First-principles data

Compound, System, Functional, Remark, "log₁₀ of the reaction probability per gas-surface collision at 300 °C, without blocking by the layer"
"loss of one H atom from adsorbed N₂H₄ to the Mo(321) surface, leaving NH₂NH* and H*, at a (CH₃)₃CN precoverage of 3.0 per nm²", 1.67 nm² cell, harmonic transition-state theory on optB88-vdW//rev-vdW-DF2, the same calculation in rev-vdW-DF2 missed its lab check on clean surfaces' barriers; the layer has a lower arrangement that the search missed; the search may have missed a lower arrangement of the layer; any barrier to entering the layer is left out, 0.0